Calculations on P₂V (C2/m, no. 12) with r2SCAN yield an electrons per atom (filled shells, V 3d) of 4.1, a band centre from the Fermi level (filled shells, V 3d) of -2.32 eV, an electrons per atom (filled shells, P 3p) of 3.5 and a band centre from the Fermi level (filled shells, P 3p) of -4.04 eV.